{"formula": "Cd3HgSeTe3", "sg": "Cm", "xc": "DFT-PBE", "enthalpy of mixing ΔH_mix from the Cm end members Cd4SeTe3 and Hg4SeTe3 [meV atom⁻¹]": 2.444}